{"compound": "Ni3Pt4W2", "space_group": "C2/m, monoclinic", "system": "uniaxially strained by -1.2% along [100]", "method": "optB86b-vdW", "calculated band gap [eV]": 0.0}
{"compound": "6H-Ta2Ba4O9", "space_group": "P63/m, hexagonal", "system": "uniaxially strained by -2.4% along [1-100]", "method": "GGA-PBEsol", "calculated band gap [eV]": 4.1}